Within r2SCAN meta-GGA, AlMn2W3 (P-3m1, No. 164) is found to have a maximum local moment m_max of 3.08 μB, a magnetisation μ0M of 0.64 T, an absolute spin polarisation at the Fermi level of 33 % and a magnetic energy difference ΔE = E_other − EFM (lowest-energy other order) of 88 meV per magnetic atom.
Within r2SCAN meta-GGA, Fe3Mn2Si (P4mm, No. 99) (remark: the magnetic order is undecided) is found to have a maximum local moment m_max of 3.33 μB, a magnetisation μ0M of 1.10 T and an absolute spin polarisation at the Fermi level of 10 %.